DFT results

[rVV10] SbSeCl in C2/m, sheet, 4 layers: mh* (harmonic average over directions) = 0.695 m_0
[r2SCAN] BaSrBi2NiTe2O12 in #146 (remark: doubtful): mh* (harmonic average over directions) = 5.112 m_0
[r2SCAN+D3(BJ)] VSe2H in #160: mh* (harmonic average over directions) = 2.036 m_0
[PBEsol] strontium calcium nickel sulfide (Sr7CaNi2S12) in #155: mh* (harmonic average over directions) = 0.661 m_0, E_mix (ref. Ca4NiS6 and Sr4NiS6, both R-3c) = -9.285 meV per atom
[r2SCAN] InAl3GaP3As2 in #8: mh* (harmonic average over directions) = 0.298 m_0, E_mix (ref. InAl4P3As2 and InGa4P3As2, both Imm2) = 4.884 meV per atom
[PBEsol] Rb2TeBr4I2 in #87: mh* (harmonic average over directions) = 1.075 m_0, Voigt–Reuss–Hill shear modulus = 4.58 GPa, E_VRH = 12.05 GPa, c11 = 17.57 GPa, c12 = 4.76 GPa, c13 = 9.01 GPa
[r2SCAN+rVV10] Ga6P5Sb in Cm: mh* (harmonic average over directions) = 0.210 m_0
[optB88-vdW] LuClBr2 in C2/m: mh* (harmonic average over directions) = 1.171 m_0
[LDA] ordered ZrS1.75Se0.25 in #8, sheet, layer number N = 1: mh* (harmonic average over directions) = 0.217 m_0
[LDA] chalcopyrite BeGeN2: mh* (harmonic average over directions) = 0.531 m_0
[TASK] ordered In1.5Ga0.5S3 in #1 (remark: doubtful): mh* (harmonic average over directions) = 1.190 m_0
[PBEsol] Sc3InGaN5 in Imm2: mh* (harmonic average over directions) = 0.510 m_0
[mBJ] Ba2ZrMnO6 in Fm-3m (remark: not the ground state; doubtful): mh* (harmonic average over directions) = 1.337 m_0
[HSE06] ilmenite-type NaMnCl3 (remark: doubtful): mh* (harmonic average over directions) = 3.779 m_0
[r2SCAN+D3(BJ)] InAl4GaTe3Se3 in Cm: mh* (harmonic average over directions) = 0.723 m_0, E_mix (ref. InGa5Te3Se3 and InAl5Te3Se3, both Cm) = -3.854 meV per atom
[rev-vdW-DF2] W2MoS4Te2 in Cm: mh* (harmonic average over directions) = 0.904 m_0
[r2SCAN+D3(BJ)] ZrTiSnS6 in R3: mh* (harmonic average over directions) = 0.771 m_0
[LDA] In6TeS2Se3 in Cm (remark: doubtful: the gap is so narrow that the bands may be inverted): mh* (harmonic average over directions) = 0.113 m_0
[PBEsol] scandium gallium aluminum phosphide (ScGaAlP3) in #21 (remark: doubtful): mh* (harmonic average over directions) = 0.655 m_0
[LDA] MgCd3S2Te2 in Cm (remark: doubtful): mh* (harmonic average over directions) = 0.243 m_0
[r2SCAN] Li4CuNCl2 in Immm: mh* (harmonic average over directions) = 1.068 m_0
[rev-vdW-DF2] In2AlGa3Se6 in Cm: mh* (harmonic average over directions) = 2.110 m_0, E_mix (ref. InGa2Se3 and InAl2Se3, both C2/m) = -2.783 meV per atom
[r2SCAN] Mg4ZnCdO6 in C2: mh* (harmonic average over directions) = 0.950 m_0
[WC] Cs2CaI3Cl in #71 (remark: doubtful): mh* (harmonic average over directions) = 1.415 m_0
[r2SCAN+D3(BJ)] cadmium indium oxide (Cd2In2O5) in #160: mh* (harmonic average over directions) = 1.970 m_0
[PBEsol] magnesium cadmium selenide (Mg2CdSe3) in #9: mh* (harmonic average over directions) = 0.401 m_0
[r2SCAN+D3(BJ)] zirconium tin selenide (ZrSnSe4) in #11: mh* (harmonic average over directions) = 0.464 m_0
[LDA] MgAl2GeN4 in #121 (remark: doubtful): mh* (harmonic average over directions) = 0.714 m_0
[mBJ] cubic spinel Zn2GeO4 in Fd-3m: mh* (harmonic average over directions) = 1.528 m_0
[r2SCAN+rVV10] LaYO2Te in #107: mh* (harmonic average over directions) = 0.489 m_0
[r2SCAN+D3(BJ)] HfZrS2Se2 in #12, sheet, 5-layer: mh* (harmonic average over directions) = 0.234 m_0
[r2SCAN+rVV10] ScOCl in #59 (remark: doubtful): mh* (harmonic average over directions) = 0.920 m_0